Calculated properties

intact Si–O bond near the amorphous La<sub>2</sub>O<sub>3</sub>/amorphous SiO<sub>2</sub> interface, 2.7 Å into the amorphous SiO2 from interface 1, total charge 0, reaction: among the atoms of Si-O + HF, a step that breaks La-F, La-O, La-O, La-O, La-F, O-Si and O-H and forms La-O, La-O, La-O, La-O, La-H, O-H and Si-F / HISS (remark: one path at one site in one model; a more direct path may be much lower; may include a change elsewhere in the stack; the top is that of the reactants' approach, before the bond breaks; not checked against measurements) / transition-state energy relative to the isolated neutral site and gas-phase HF: -0.38 eV
pristine Al-O bond near the interface of amorphous Al<sub>2</sub>O<sub>3</sub> on one-layer MoS<sub>2</sub>, 2.1 Å into the amorphous Al2O3 from interface 1, total charge 0, reaction: among the atoms of Al-O + HF, a step that breaks Al-O, Al-O, Al-O and O-H and forms Al-O, Al-O and O-H / RPBE (remark: one path at one site in one model; a more direct path may be much lower; may include a change elsewhere in the stack; not checked against measurements) / transition-state energy relative to the isolated neutral site and gas-phase HF: 1.21 eV